We ran DFT (r2SCAN) on the (100) surface of InGa$_{2}$P$_{2}$Sb (space group I$\bar{4}$m2, tetragonal) (t$_{film}$ = 8.2 Å) (remark: doubtful: it includes the strain energy of another functional's geometry) and found that its surface energy is 0.65 J/m².

We ran PET-MAD-S 1.6 (machine-learned potential) on the (11$\bar{2}$0) surface of Si$_{3}$CGe$_{2}$ (space group P3m1, trigonal) (t$_{film}$ = 7.3 Å) and found that its surface energy is 0.80 J/m².

We ran DFT (PBEsol) on the (110) surface of monteponite (cadmium(II) oxide) (t$_{film}$ = 5.1 Å) (remark: doubtful: it includes the strain energy of another functional's geometry) and found that its surface energy is 1.43 J/m². Experimentally, CdO (Fm-3m) has a mean surface energy of 0.5 J/m² (rough surface enthalpy from heat of dissolution of powder, heat of solution calorimetry).

We ran CHGNet 0.3.0 (machine-learned potential) on the (110) surface of Heusler MnRh2Ge (space group Fm-3m) (4.3 Å film) and found that its surface energy is 0.83 J/m².

We ran PET-OMat-S+D3(BJ) (machine-learned potential) on the (10-10) surface of Mg3SSe2 (space group P-3m1) (9.8 Å film) and found that its surface energy is 1.36 J/m².

When the (100) surface of CsZr$_{2}$As$_{2}$ (space group I4/mmm, tetragonal) (t$_{film}$ = 6.8 Å) is calculated with DFT (PBE) (remark: doubtful: it includes the strain energy of another functional's geometry), the surface energy is 0.94 J/m².

We ran DFT (PBEsol) on the (100) surface of AlPO$_{4}$ (aluminum orthophosphate) (space group I$\bar{4}$, tetragonal) (t$_{film}$ = 10.1 Å) and found that its surface energy is 1.11 J/m².

We ran PET-OMat-S (machine-learned potential) on the (010) surface of PtNiCu2 (space group Cm) (5.3 Å film) and found that its surface energy is 1.90 J/m².

We ran DFT (PBE) on the (110) surface of HfNiSi (space group F-43m) (8.1 Å film) (remark: doubtful: it includes the strain energy of another functional's geometry) and found that its surface energy is 2.35 J/m².

We ran MACE-MPA-0 (machine-learned potential) on the (10$\bar{1}$0) surface of Pb$_{6}$SeTe$_{5}$ (space group P$\bar{3}$m1, trigonal) (t$_{film}$ = 11.7 Å) and found that its surface energy is 0.27 J/m².

We ran PET-OMAD-S (machine-learned potential) on the (001) surface of PdSeS (space group P2$_{1}$/c, monoclinic) (t$_{film}$ = 11.4 Å) and found that its surface energy is 0.73 J/m².

When the (101) surface of NiIn$_{2}$ (space group I4/mcm, tetragonal) (t$_{film}$ = 8.4 Å) is calculated with DFT (r2SCAN) (remark: doubtful: it includes the strain energy of another functional's geometry), the surface energy is 0.79 J/m².

We ran r2SCAN+rVV10 on the (111) surface of CoPd3 (space group Pm-3m) (4.5 Å film) (remark: doubtful: it includes the strain energy of another functional's geometry) and found that its surface energy is 1.70 J/m².

We ran PBE+D3(BJ) on the (11$\bar{2}$0) surface of ordered CdS$_{0.5}$Te$_{0.5}$ (space group P3m1, trigonal) (t$_{film}$ = 6.5 Å) (remark: doubtful: it includes the strain energy of another functional's geometry) and found that its surface energy is 0.38 J/m².

When the (11$\bar{2}$0) surface of ordered Ga$_{0.5}$In$_{0.5}$Sb (space group P3m1, trigonal) (t$_{film}$ = 4.5 Å) is calculated with DFT (PBE), the surface energy is 0.28 J/m².

When the (110) surface of MoGeSi (space group I4mm) (11.5 Å film) is calculated with DFT-LDA (remark: doubtful: it includes the strain energy of another functional's geometry), the surface energy is 2.33 J/m².

When the (110) surface of WMoGe2Si2 (space group P4mm) (7.0 Å film) is calculated with DFT (r2SCAN) (remark: doubtful: it includes the strain energy of another functional's geometry), the surface energy is 2.08 J/m².

We ran DFT (PBE) on the (001) surface of rock-salt ZnO (space group Fm-3m) (10.7 Å film) (remark: doubtful: it includes the strain energy of another functional's geometry) and found that its surface energy is 0.49 J/m².

We ran SevenNet-l3i5 (machine-learned potential) on the (110) surface of PdFe$_{3}$ (space group Fm$\bar{3}$m, cubic) (t$_{film}$ = 4.1 Å) and found that its surface energy is 1.41 J/m².

We ran DFT (PBE) on the (100) surface of ordered MoSi$_{0.5}$Ge$_{0.5}$ (space group P2$_{1}$, monoclinic) (t$_{film}$ = 14.8 Å) and found that its surface energy is 1.81 J/m².

When the (001) surface of ferruccite (sodium fluoborate) (space group Cmcm, orthorhombic) (t$_{film}$ = 3.5 Å) is calculated with DFT (r2SCAN), the surface energy is 0.20 J/m².

When the (001) surface of bcc elemental iron (t$_{film}$ = 9.9 Å) is calculated with PW91 (remark: doubtful: it includes the strain energy of another functional's geometry), the surface energy is 2.55 J/m². Experimentally, Fe (Im-3m) has a mean surface energy of 2.1 J/m² (generally measured just below the melting point).

When the (001) surface of wolframite-type nickel(II) tungstate (t$_{film}$ = 7.3 Å) is calculated with SevenNet-l3i5 (machine-learned potential) (remark: not the ground state), the surface energy is 1.25 J/m².

We ran SevenNet-l3i5 (machine-learned potential) on the (100) surface of RbAuS (space group Cmcm, orthorhombic) (t$_{film}$ = 6.6 Å) and found that its surface energy is 0.11 J/m².

When the (0001) surface of hexagonal close-packed lutecium (t$_{film}$ = 16.1 Å) is calculated with r2SCAN+SOC (remark: doubtful: it includes the strain energy of another functional's geometry), the surface energy is 1.31 J/m².

We ran DFT (PBEsol) on the (001) surface of ordered Ge$_{0.5}$Si$_{0.5}$O$_{2}$ (space group P2$_{1}$, monoclinic) (t$_{film}$ = 21.1 Å) and found that its surface energy is 1.57 J/m².

We ran MACE-MPA-0+D3(BJ) (machine-learned potential) on the (010) surface of Li$_{2}$HfO$_{3}$ (lithium metahafnate) (space group C2/c, monoclinic) (t$_{film}$ = 8.9 Å) and found that its surface energy is 2.84 J/m².

When the (100) surface of Fe$_{2}$As (diiron arsenide) (space group P4/nmm, tetragonal) (t$_{film}$ = 5.4 Å) is calculated with WC (remark: doubtful: it includes the strain energy of another functional's geometry), the surface energy is 2.19 J/m².

We ran DFT (PBEsol) on the (001) surface of alpha-cristobalite SiO2 (space group P43212) (8.8 Å film) and found that its surface energy is 2.09 J/m². In the lab, SiO2 (amorphous, fused silica) shows a mean surface energy of 0.3 J/m² (approximate, solid-vapour).

We ran DFT (PBEsol) on the (11$\bar{2}$0) surface of ordered AlAs$_{0.5}$Sb$_{0.5}$ (space group R3m, rhombohedral) (t$_{film}$ = 6.3 Å) (remark: doubtful: it includes the strain energy of another functional's geometry) and found that its surface energy is 0.70 J/m².

We ran PET-OMat-S (machine-learned potential) on the (100) surface of Cr3Fe2 (space group C2/m) (17.1 Å film) and found that its surface energy is 3.00 J/m².

When the (11$\bar{2}$0) surface of α-germanium monotelluride (space group R3m, rhombohedral) (t$_{film}$ = 12.7 Å) is calculated with PET-OMat-S (machine-learned potential), the surface energy is 0.25 J/m².